We ran HSEsol on CaLa2ThN4 (100) (No. 139) (12.8 Å film) and found that its calculated electronic band gap is 1.63 eV.